{"formula": "Si(100)-(2×1):H with one H on each dimer atom", "case": "etch step (*Si)2(*SiH)SiH + F2(g) → (*Si)2(*SiH)SiF + HF(g) (F2 replacing H), 1.18 nm² cell", "xc": "r²SCAN+rVV10", "remark": "this method missed its lab check on barriers; a lower path may exist; no saddle was found", "activation barrier (from the start of the path) [eV]": 0.00, "overall barrier (largest rise from any state to a later one, desorption included) [eV]": 0.39}
{"formula": "the reaction MoO2Br2(g) + 5 SiH2Cl2(g) → MoSi2(s) + SiBr2(g) + 2 SiO(g) + 10 HCl(g)", "xc": "CCSD(T) with measured sublimation enthalpies and rev-vdW-DF2's formation energy of the solid", "reaction enthalpy at 298 K [eV]": 7.87}
{"formula": "two-atom system of uncharged Sc and Pt in free space", "case": "lowest electronic state found, relative to the separate atoms", "xc": "scalar-relativistic Hartree-Fock", "remark": "not checked against measurements; lacks spin-orbit coupling, which matters here", "interaction energy (1 Å apart) [eV]": 146.8, "interaction energy (1.1 Å apart) [eV]": 91.26, "interaction energy (1.2 Å apart) [eV]": 56.89, "interaction energy (1.3 Å apart) [eV]": 35.34, "interaction energy (1.4 Å apart) [eV]": 21.59, "interaction energy (1.5 Å apart) [eV]": 12.97}
{"formula": "Zr", "sg": "P63/mmc", "case": "vacancy-assisted Ti migration, on Zr's site, paired with a vacancy of Zr", "xc": "r2SCAN", "remark": "this method missed its lab check on differences between solutes", "activation energy of diffusion with equilibrium vacancies [eV]": 3.09, "activation energy of diffusion at a fixed vacancy concentration [eV]": 0.80}